First-principles data

Calculations on BaHfAsPO8 (Cm) with r2SCAN yield a theoretical E_gap of 5.21 eV.